{"formula": "one additional Cl atom incorporated in an amorphous W2N matrix", "case": "mean value for the set of cells", "xc": "r²SCAN", "remark": "not checked against measurements; the glass itself settled at a site, which makes this unsure; a cell of the glass isn't fully settled; a most stable site has a host atom moved to another place, and a lower one may have been missed; a learned potential made the glass", "ZPE correction to E_s at the most stable site from Cl2 gas [eV]": 0.04}
{"formula": "an extra Br atom in amorphous Ti37Al27C36", "case": "mean over cells", "xc": "r²SCAN", "remark": "not checked against measurements; a most stable site has a host atom moved to another place, and a lower one may have been missed; a site's energy may be too low, if the glass itself settled; the glass itself settled at a site, which makes this unsure; a learned potential made the glass", "ZPE correction to E_s at the most stable site from Br2 gas [eV]": 0.02}
{"formula": "one additional N atom incorporated in an amorphous Ta50Si20N30 matrix", "case": "mean value for the set of cells", "xc": "r²SCAN", "remark": "not checked against measurements; the glass itself settled at a site, which makes this unsure; a learned potential made the glass", "ZPE correction to E_s at the most stable site from N2 gas [eV]": 0.03}
{"formula": "an extra Ar atom in amorphous Ta4N5", "case": "mean over cells", "xc": "r²SCAN", "remark": "not checked against measurements; a most stable site has a host atom moved to another place, and a lower one may have been missed; a cell of the glass isn't fully settled; a learned potential made the glass", "zero-point correction to the solution energy at the most stable site (from Ar gas) [eV]": 0.04}
{"formula": "one additional Br atom incorporated in an amorphous Ti35Si22N43 matrix", "case": "mean value for the set of cells", "xc": "r²SCAN", "remark": "not checked against measurements; a site's energy may be too low, if the glass itself settled; a most stable site has a host atom moved to another place, and a lower one may have been missed; the glass itself settled at a site, which makes this unsure; a learned potential made the glass", "ZPE correction to E_s at the most stable site from Br2 gas [eV]": 0.02}